First-principles data

α-quartz silica (#154), defect pair of zirconium at the silicon position and zirconium at the silicon position (Zr_Si–Zr_Si), total magnetic moment 0 μB for q = 0 and 1 μB for q = -1, metastable configuration at q = 0 | hybrid DFT (HSE06) (remark: the same atoms are lower as another defect; the pair isn't bound at some charges; such values missed their lab check) | energy released on relaxing charge state 0 from the equilibrium geometry of charge state -1 to its own: 1.85 eV | Huang–Rhys factor S for relaxation in charge state 0 from the geometry of charge state -1: 69 | effective phonon energy at charge 0, 0/-1 configuration coordinate: 23 meV | effective phonon energy at charge -1, 0/-1 configuration coordinate: 29 meV | emission FWHM at 0 K for hole capture in charge state -1: 0.64 eV
wurtzite AlN (P63mc), Mo on Al's site, net spin 4 μB at charge -1 and 5 μB at charge -2 | HISS (remark: such values missed their lab check) | energy released on relaxing charge state -1 from the equilibrium geometry of charge state -2 to its own: 0.93 eV | Huang–Rhys factor S for relaxation in charge state -1 from the geometry of charge state -2: 31 | effective phonon energy at charge -1, -1/-2 configuration coordinate: 25 meV | energy released on relaxing charge state -2 from the equilibrium geometry of charge state -1 to its own: 0.95 eV | Huang–Rhys factor S for relaxation in charge state -2 from the geometry of charge state -1: 31 | effective phonon energy at charge -2, -1/-2 configuration coordinate: 26 meV
m-hafnia, defect pair of lutetium at the hafnium position and an oxygen vacancy defect (Lu_Hf–Vac_O), 3-fold Hf-coordinated O site, mean distance 2.08 Å, total magnetic moment 0 μB for q = -1 and 1 μB for q = -2 | hybrid DFT (HSE06) (remark: the pair isn't bound at some charges; such values missed their lab check) | energy released on relaxing charge state -1 from the equilibrium geometry of charge state -2 to its own: 0.82 eV | Huang–Rhys factor S for relaxation in charge state -1 from the geometry of charge state -2: 20 | effective phonon energy at charge -1, -1/-2 configuration coordinate: 32 meV | effective phonon energy at charge -2, -1/-2 configuration coordinate: 31 meV
diamond cubic Si (Fd-3m), S on Si's site next to S on Si's site, net spin 0 μB at charge +2 and 1 μB at charge +1 | hybrid DFT (HSE06) (remark: such values missed their lab check) | energy released on relaxing charge state +2 from the equilibrium geometry of charge state +1 to its own: 0.02 eV | Huang–Rhys factor S for relaxation in charge state +2 from the geometry of charge state +1: 0.85 | effective phonon energy at charge +2, +2/+1 configuration coordinate: 25 meV | energy released on relaxing charge state +1 from the equilibrium geometry of charge state +2 to its own: 0.02 eV | Huang–Rhys factor S for relaxation in charge state +1 from the geometry of charge state +2: 0.82 | effective phonon energy at charge +1, +2/+1 configuration coordinate: 24 meV